First-principles data

Task: estimate the r2SCAN+rVV10 result for In2B3NAs4 (space group #160).
Answer: electronic DOS in a window of about ±0.2 eV centered on the Fermi energy 0.183 states/eV per atom

Q: What does HSE06@PBE give for SnSiO4 (space group #3) (uniaxial [010] strain of -2%)?
A: The calculated VBM–CBM gap is 4.02 eV.

Task: estimate the PBE+D3(BJ) result for WTaS4 (space group #187).
Answer: volume 18.1 Å³/atom

Task: estimate the DFT (r2SCAN) result for Al2Cu2Ti3 (space group #107) (-1.5% (001) biaxial strain).
Answer: volume 14.6 Å³/atom

Q: What does DFT (LDA) give for NiTi2ZrSi4 (space group #25)?
A: The volume is 14.2 Å³/atom.

Q: What does PET-OMat-S (machine-learned potential) give for NiRuSi4 (space group #166)?
A: The bulk modulus B0 is 150 GPa.

Task: estimate the DFT (PBEsol) result for Al2FeLa3O9 (space group #123) (+1% (110) biaxial strain).
Answer: strain perpendicular to the (110) plane -0.621 %

Task: estimate the MACE-MPA-0 (machine-learned potential) result for Al7Ni5Co2 (space group #10).
Answer: formation energy per atom -0.64 eV/atom

Q: What does DFT (PBEsol) give for CdMg6O7 (space group #166)?
A: The formation energy per atom is -2.50 eV/atom.

Q: What does HSE06@PBE give for SiGeN2F2 (space group #65) (P = 3 GPa)?
A: The calculated smallest direct gap is 3.081 eV.

Q: What does PET-OMat-S (machine-learned potential) give for NbSi4C5 (space group #119)?
A: The elastic stiffness c44 is 51.27 GPa.

Q: What does DFT (PBE) give for Zn9Cr2Ba (space group #191)?
A: The magnetic moment is 0.00 μB/atom.

Task: estimate the DFT (LDA) result for Nb2Sc2CN3 (space group #166) (biaxially strained by -3% in the (0001) plane, cell otherwise fixed).
Answer: electronic DOS in a window of about ±0.2 eV centered on the Fermi energy 0.348 states/eV per atom

Q: What does DFT (PBEsol) give for W3MoSi8 (space group #12)?
A: The electronic DOS in a window of about ±0.4 eV centered on the Fermi energy is 0.136 states/eV per atom.

Q: What does PET-MAD-S 1.6+D3(BJ) (machine-learned potential) give for CdBe3S3Se (space group P3m1)?
A: The formation energy per atom is -1.01 eV/atom.

Q: What does DFT (PBEsol) give for NaAsSeTe (space group P3m1)?
A: The cell length a is 4.613 Å, the lattice parameter c is 7.164 Å, the calculated density is 3.830 g/cm3 and the average nearest-neighbour interatomic distance is 2.651 Å.